DFT results

## CsLaS2 (cesium lanthanum sulfide) (No. 160)
GGA-PBEsol results
static relative permittivity: 12.9

## Zn3CdP8 (zinc cadmium phosphide) (No. 1)
r²SCAN results
static relative permittivity: 10.1

## lithium niobite (LiNbO2)
r2SCAN+D3(BJ)-ATM results
static relative permittivity: 14.4

## Ba2CuO2F (No. 166)
r²SCAN results
static relative permittivity: 11.3

## RbSr2TaO5 (rubidium strontium tantalum oxide) (No. 71)
GGA-PBEsol results
static relative permittivity: 21.8

## NaAg3ZrSe4 (P-43m)
r²SCAN results
static relative permittivity: 6.9

## GaAl4N5 (gallium aluminum nitride) (No. 160)
GGA-PBEsol results
static relative permittivity: 8.9

## LiZn2ScSe4 (lithium zinc scandium selenide) (No. 121), at p = 0.5 GPa
r²SCAN results
static relative permittivity: 8.8

## Cs2LiAuF6 (cesium lithium gold fluoride) (No. 139), shear strain of +4.5% between the [110] and [001] directions
r²SCAN results
static relative permittivity: 11.5

## InGaSTe2 (No. 9), -1.5% equibiaxial strain in (001), other strain components zero
r²SCAN results
static relative permittivity: 11.6

## RbCdBiBr3Cl3 (No. 1)
r²SCAN results
static relative permittivity: 8.6

## Na2LiRhH6 (sodium lithium rhodium hydride) (No. 225)
r²SCAN results
static relative permittivity: 10.3

## Cs2CaBr2I2 (No. 139)
GGA-PBEsol results
static relative permittivity: 7.5

## 2H-ScCuO2 (P63/mmc), +2% uniaxial strain along [0001]
r²SCAN results
static relative permittivity: 12.7

## Cs2Cd2OSe2 (C2/m)
GGA-PBEsol results
static relative permittivity: 12.4

## RbKMgCl4 (rubidium potassium magnesium chloride) (No. 107)
r²SCAN results
static relative permittivity: 8.0